| Crystal | Space group | System | Method | Remark | Maximum site-projected spin moment [μ_B] |
|---|---|---|---|---|---|
| HfVS₄ | Pc, #7 | - | HSEsol | - | 1.462 |
| Sr₂AuMnGe₂ | Pnma, #62 | - | GGA-PBE | - | 3.470 |
| NbW₃CrN₅ | P3m1, #156 | -0.5% biaxial strain in the (0001) plane | GGA-PBEsol | doubtful | 0.526 |
| NaYMn3O8 | P3m1 | - | PBE+U | - | 3.140 |